Computed values

three-coordinated Si dangling-bond site (all three neighbours Si) near the interface of Al2O3/SiO2 on a Si(001) substrate, 0.5 Å into the Si from interface 1, the upper (001) face of Si against SiO2; TASK (remark: one site in one model; the same calculation in HSE06 failed its lab check); effective correlation energy U for defect charge q = 0 0.92 eV
N_O in amorphous In-Zn oxide (In:Zn = 2:1), at an O site originally bonded to Zn at 1.90 Å, In at 2.05 Å, In at 2.08 Å; r²SCAN (remark: a learned potential made the glass; not checked against measurements, and a related check on crystals missed; a single hole may be bound too weakly; one site in one model; includes a lasting rearrangement of the glass); effective electron correlation energy (U) -0.16 eV
self-trapped holes (a peroxide at charge +2) in amorphous In-Ga-Zn oxide (In:Ga:Zn = 1:3:6), on atoms within a few Å of an O site at the top of the valence band, originally bonded to Ga at 1.86 Å, Zn at 1.92 Å, In at 2.11 Å; DD-PBE0 (remark: a learned potential made the glass; not checked against measurements, and a related check on crystals missed; a single hole may be bound too weakly; one site in one model; a lower form of another sort isn't counted); effective electron correlation energy (U) -0.30 eV
near-interfacial V_O in a stack of nitrided SiO2 on the polar basal planes of 4H-SiC, 3.0 Å into the amorphous SiO2 from interface 1, the Si face, (0001), of 4H-SiC against nitrided SiO2, at a site bonded to 2 Si; TASK (remark: one site in one model; a lower state of another sort isn't counted; the same calculation in HSE06 missed its lab check); effective correlation energy U for defect charge q = +1 -0.90 eV